Computed values

V6PdSn (Pm-3); r2SCAN (remark: With all its spins parallel, the crystal lies 22 meV per spin above this order in r2SCAN, which is far less than in the model. So its spins don't follow the model, and none of these values can be relied on); mean spins with what they induce (V) 1.47 μB
strontium manganese palladium oxide (Sr2MnPdO6) (No. 148); r²SCAN+U; effective density of valence states at 300 K 3.5e+20 per cm³; distance to the next valence band of its spin 0.06 eV; distance to the valence top of the other spin 0.04 eV
B2 PdCu (Pm-3m); r2SCAN; interband ε2 (3 eV) 9.7; interband ε2 (5 eV) 5.6
Ti2FeNiRh2Al2 (No. 115); r2SCAN; bulk modulus 185 GPa
Na3B7O12 (No. 2); r2SCAN; nearest neighbours (B–O) 1.35 Å; nearest neighbours (Na–O) 2.23 Å
gadolinium osmium oxide (Gd6OsO12) (No. 148); HSE06; calculated least direct gap 1.39 eV
CaLa5S6 (C2/m); r²SCAN+rVV10; field gradient Vzz (Ca) -0.03 ×10²¹ V/m²
Y2Pt4Ga3Sn (P-4m2); r2SCAN; absorption of a small sphere in water (400 to 700 nm) 21 μm²/μm³; absorption of a small sphere in water (700 to 1350 nm) 5.4 μm²/μm³